hydroxyl-terminated monoclinic HfO₂ (-111) (terminal OH: 2.3 nm⁻², bridging OH: 2.3 nm⁻², H₂O: 2.3 nm⁻²), C atom (bonded to 2 C and N) of intact adsorbed aniline, adsorbed at a surface density of 0.76 × 10¹⁴ per cm² by HSE06 ΔSCF on r2SCAN+rVV10 geometries (remark: not checked against measurements) -> C 1s binding energy minus that of C attached to N and 2 C in gas-phase C₆H₅NH₂ -0.30 eV